First-principles data

crystal	space group	method	result
Zr5TaSi4	P4/m	r2SCAN meta-GGA	unscreened plasma energy of free electrons 3.68 eV; lowest plasmon 18.25 eV; sunlight absorbed by an opaque piece 47 %; daylight through a 10 nm film 26 %; width of hyperbolic range 0.00 eV; mean interband ε2 from 800 to 2500 nm 28
ZrBi2	I4/mcm	r2SCAN+rVV10	unscreened plasma energy of free electrons 2.00 eV; least unscreened plasma energy over polarisations 1.76 eV; lowest plasmon 16.57 eV; sunlight absorbed by an opaque piece 43 %; daylight through a 10 nm film 15 %; width of hyperbolic range 0.00 eV
CaY2GeC	P4/mmm	r2SCAN meta-GGA	unscreened plasma energy of free electrons 1.51 eV; least unscreened plasma energy over polarisations 1.44 eV; lowest plasmon 8.24 eV; sunlight absorbed by an opaque piece 58 %; daylight through a 10 nm film 33 %; width of hyperbolic range 0.00 eV
ScHfSn4	Amm2	r2SCAN meta-GGA	unscreened plasma energy of free electrons 3.96 eV; least unscreened plasma energy over polarisations 2.95 eV; lowest plasmon 14.74 eV; sunlight absorbed by an opaque piece 39 %; daylight through a 10 nm film 18 %; width of hyperbolic range 0.00 eV